DFT (PBEsol) run on AgNa₂RbO₂ (Pnnm, No. 58) finished: bulk elastic modulus = 34 GPa
DFT (r2SCAN) run on Nb₂Ta₃TiC₃ (P3m1, No. 156) finished: DOS within ~0.2 eV of EF = 0.453 states/eV per atom
PBEsol+SOC run on rock-salt GaTe (Fm-3m), +2.25% biaxial strain in the (001) plane finished: DOS within ~0.2 eV of EF = 0.426 states/eV per atom, ⟨vF⟩ = 10.56 10⁵ m/s
DFT (r2SCAN) run on Al₂Ag₃La (P6/mmm, No. 191) finished: heat of formation = -0.28 eV atom⁻¹
DFT (PBEsol) run on ordered Cd₀.₈Zn₀.₂Te (R3m, No. 160) finished: me* = 0.06 m0
PET-OMat-S (machine-learned potential) run on MoCoN₂ (P6₃mc, No. 186) finished: Hill shear modulus = 101.0 GPa, polycrystalline Young's modulus (Hill) = 260.1 GPa, elastic stiffness coefficient c11 = 402.8 GPa, elastic stiffness coefficient c12 = 128.8 GPa, elastic stiffness coefficient c13 = 79.37 GPa, elastic stiffness coefficient c33 = 459.4 GPa
HSE06+D3 run on SrTeSO6 (R3) finished: V/N = 22.2 A^3/atom
SevenNet-l3i5 (machine-learned potential) run on K2NiF4-type MnSr₂O₄, +1.2% biaxial strain in the (100) plane (remark: not the ground state) finished: E(ε) − E(0) = 2.268 meV per atom, direction-averaged in-plane stress σip (positive for tension) = 2.214 GPa
PET-OMAD-S (machine-learned potential) run on MoSi2-type AlAu₂ (I4/mmm, No. 139), +3% biaxial strain in the (110) plane, other dimensions held finished: lowest Γ-point phonon frequency excluding acoustic modes (imaginary reported as negative) = 58.98 cm⁻¹
optPBE-vdW run on ordered Hf₀.₂₅Ti₀.₇₅Sn₂ (P422, No. 89) finished: V/N = 23.8 A^3/atom
SevenNet-0 (machine-learned potential) run on AlNaRbCsH₆ (F-43m, No. 216) finished: bulk elastic modulus = 23 GPa
PET-OMAD-S (machine-learned potential) run on MgCd2S2Te (P3m1) (remark: without LO-TO splitting) finished: top zone-centre optical mode = 297 cm⁻¹
DFT (r2SCAN) run on Ba2SrSiO5 (I4/mcm) finished: me* = 1.15 m0
DFT (PBEsol) run on InRh₂Ta₂ (I4/mmm, No. 139) finished: (ρλ)_ab = 13.54 10⁻¹⁶ Ω m², ρ0λ along c = 13.32 10⁻¹⁶ Ω m², Poisson's ratio νH in the Hill approximation = 0.395
DFT (PBEsol) run on AuRb₂I (Cmcm, No. 63) finished: heat of formation = -0.88 eV atom⁻¹
SevenNet-0 (machine-learned potential) run on FePtNi10 (C2/m) finished: V/N = 11.3 A^3/atom